1. orthorhombic Ba6Bi6O17 [No. 71]: r2SCAN meta-GGA Ba 5d projected DOS at the Fermi level (states/eV per Ba atom) 0.012, Bi 6s projected DOS at the Fermi level (states/eV per Bi atom) 0.13, Bi 6p projected DOS at the Fermi level (states/eV per Bi atom) 0.059, O 2p projected DOS at the Fermi level (states/eV per O atom) 0.10